Simulation summary

When a C atom (bonded to 4 Si at 1.79 to 1.86 Å; 2.8 Å from the defect's centre; 1.6 Å into the 4H-SiC from the interface at the Si face (0001) of 4H-SiC) at interstitial H (charge 0; spin moment 1 μB; 1.2 Å into the amorphous SiO2 from the interface at the Si face (0001) of 4H-SiC) in a stack of 4H-SiC with SiO2 films on its polar faces is calculated with PBEsol ΔSCF on HSE06 geometries (remark: atoms' shifts narrowly missed their lab check; one small model of the interface), the initial-state part of ΔEB(C 1s) w.r.t. the mean EB of interior sites in 4H-SiC with the defect absent is -0.77 eV and the final-state (FS) part of the carbon 1s photoemission line shift from the interior average of the 4H-SiC in the absence of the defect is 0.10 eV. We ran hybrid DFT (HSE06) on S at the O position adjacent to Zr at the Si position in quartz (silica) in P3_221 (net spin 0 μB at charge 0 and 1 μB at charge -1) (remark: such energies were too low in their lab check) and found that its vertical absorption energy for exciting an electron from the defect at charge -1 to the conduction band is 2.02 eV and its vertical emission energy for radiative hole capture at charge state -1 is 5.80 eV. We ran RPBE//r2SCAN+rVV10 on the reaction Ga* + 3 F* + HNMe2(g) → GaF2(NMe2)(g) + HF(g) at the added Ga atom (originally bonded to 6 F) on GaF3(01-12) with one added GaF3 unit (2.01 nm² cell) (remark: r2SCAN+rVV10 missed its lab check on which materials etch) and found that its overall ΔE per removed atom is 1.27 eV. When the aqueous oxidation of the Si-C bond in Si(OH)2F-CH2SiH3, a cluster model of SiC or SiCO, by the HO2⁻ anion (3 further explicit waters, etchant at 1 mol/L, multistep oxidation) is calculated with LC-ωPBE-D3(BJ)/SMD//B3LYP-D4 (remark: this method missed its lab check), the Gibbs free energy of the reactant complex relative to the separated reactants at 25 °C is -15.9 kJ/mol, the Gibbs free energy of the first transition state (Si-O bond formation) relative to the separated reactants at 25 °C is 21.0 kJ/mol, the Gibbs free energy of the intermediate (adduct) relative to the separated reactants at 25 °C is -3.4 kJ/mol, the ΔG(TS2) relative to separated reactants at 25 °C, C–O forms, Si–C breaks, O–O breaks and H transfers is 143.4 kJ/mol and the G_rel of the product complex (25 °C, reference: infinitely separated reactants) is -317.8 kJ/mol. When N on O's site next to N on O's site in monoclinic ZrO2 in P21/c (charge +1, spin 1/2, on the O site with 3 Zr at a mean 2.09 Å and the O site with 3 Zr at a mean 2.09 Å, about C1 symmetry, nucleus: Zr with 6 O at 2.09 to 2.27 Å and 1 N at 2.22 Å, 3.03 Å from the atom with the most spin) is calculated with hybrid DFT (HSE06) (remark: the isotropic part is numerically unsure by about 3 MHz; the isotropic part lacks core polarization), the isotropic ⁹¹Zr HFCC is -60.8 MHz. When Zr diffusion along the Σ5(310)[001] symmetric tilt GB in bcc Mo is calculated with DFT (r2SCAN) (remark: this method missed its lab check; may depend on the cell's width), the Q = E_f + Em along [001] (E_f = 0 if no defect must form) is 2.99 eV, the activation energy difference relative to bulk diffusion, along the easiest direction is -1.35 eV and the activation enthalpy of s·δ·Dgb relative to volume diffusion, lowest-energy direction is -1.82 eV. We ran a mean-field microkinetic model on r2SCAN+rVV10//rev-vdW-DF2 (worse than guessing on published processes) on thermal ALD of MoSi2 on Mo/Si-terminated tetragonal MoSi2(110) from MoOCl4, then Si3H8 (doses: 10 Pa for 2 s then 100 Pa for 10 s, with 5 s purges) (remark: this model missed its lab check; some by-products' volatility is assumed; no growth of MoSi2, with solid SiO2 favoured; that may be false, as this functional puts deposition too far uphill) and found that its net areal density of Mo atoms added per cycle at 100 °C is 0.00 atoms/nm², its net areal density of Si atoms added per cycle at 100 °C is 0.00 atoms/nm², its net areal density of Mo atoms added per cycle at 200 °C is 0.00 atoms/nm², its net areal density of Si atoms added per cycle at 200 °C is 0.00 atoms/nm², its net areal density of Mo atoms added per cycle at 300 °C is 0.00 atoms/nm² and its net areal density of Si atoms added per cycle at 300 °C is 0.00 atoms/nm². We ran HSE06 on r2SCAN geometries on an O atom (bonded to 1 In and 2 Ga; 2.90 Å from the defect) at an O vacancy (charge +2; the missing O was bonded to 1 In and 2 Ga; nearest metals Ga at 2.1 Å, In at 2.1 Å, Ga at 2.6 Å, Ga at 3.0 Å and In at 3.5 Å) in non-crystalline In–Ga–Zn oxide with [In]:[Ga]:[Zn] = 1:4:1 (remark: such values missed their lab check; a learned potential made the glass) and found that its ¹⁷O quadrupolar coupling constant C_Q is 5.55 MHz. When a freestanding anatase-phase (I41/amd) TiO2 nanosheet with (101) faces and 6 cation layers (2×1 cell, bare, doped with 1 Si for Ti per 39 Å² cell, dopants in the middle layers) is calculated with one-shot HSE06 on r2SCAN+rVV10 orbitals and geometries (remark: not checked against measurements), the solution energy (taking up α-cristobalite and giving off rutile TiO2) is 1.217 eV per Si. We ran rev-vdW-DF2 on CH3OH* → CH3* + OH* on CH2CHCH2/Ir(211) (CH2CHCH2 precoverage = 1.8 nm⁻²) (1.09 nm² cell) (remark: not checked against measurements) and found that its reaction energy for separately adsorbed reactants and products is -1.09 eV. We ran r2SCAN+rVV10 on a single Os adatom on clean GaN(10-10) (remark: this method missed its lab check on barriers; the adatom is only metastable, as it can enter the surface; the adatom is metastable, as it's lower once it enters or rearranges the surface; it may sink or react before it hops; assumes that the spin changes freely along the path; functionals disagree on its spin) and found that its adatom migration barrier for hopping in the most favourable direction is 0.571 eV and its Ed (hopping, second easiest direction) is 1.254 eV. We ran r2SCAN+rVV10 on an intact Al-O bond near the interface of amorphous Al2O3 on single-layer WSe2 (1.8 Å into the amorphous Al2O3 from interface 1, total charge 0, reaction: among the atoms of Al-O + H2, a step that breaks Al-O and H-H and forms Al-H, Al-O and O-H) (remark: one path at one site in one model; a more direct path may be much lower; not checked against measurements) and found that its relative energy of the transition state (zero: separated neutral site and H2 gas molecule) is 2.01 eV. We ran DFT (r2SCAN) on an N-decorated regular Ge-Ge bond near the GeO2/Ge(001) interface (1.1 Å into the Ge from interface 1) (remark: one site in one model; the defect moves or rebonds away from this site; includes a wider rearrangement of the stack; not checked against measurements) and found that its binding energy Eb with respect to a free N atom (EF at the Ge VBM, Eb > 0 if bound) is 3.67 eV and its N detachment energy to a free atom (electron chemical potential at Ge midgap, positive if bound) is 3.53 eV. We ran DFT (r2SCAN) on an interstitial Br atom in TiAl3 (titanium trialuminide) in I4/mmm (most stable site, Br takes a site of Al and pushes that atom out, Br next to 6 Al and 3 Ti, host Al displaced off the lattice sites, Br taken from Br2 gas) (remark: not checked against measurements) and found that its energy of solution ΔE_sol (ZPE not included) is 4.65 eV and its E_sol (with ZPE) is 4.67 eV. When B at the C position adjacent to B at the C position in 3C-silicon carbide in F-43m (3C polytype, charge +1, spin 1/2, about Cs symmetry, nucleus: C with 4 Si at 1.89 to 1.90 Å, 2.97 Å from the atom with the most spin) is calculated with r2SCAN on HSE06 geometries (remark: probably depends on the cell's size; in a test radical the isotropic part was over 25% off the all-electron value), the ¹³C isotropic hyperfine parameter a_iso is 24.7 MHz and the anisotropic ¹³C HFC A_aniso (A∥ = A_iso + 2A_aniso) is 10.2 MHz. We ran DFT (r2SCAN) on Sr at the Y position in cubic yttrium oxide in Ia-3 (on the 8a site with 6 O neighbours at a mean 2.28 Å) and found that its Q_Bader(Sr), q = +1 is 1.58 e.